Calculated properties

HfRh2Cu (space group P4/mmm)
functional: DFT-HSE06
K_0: 204 GPa

Pt5Al3 (space group Cmmm)
functional: DFT-r2SCAN
K_0: 225 GPa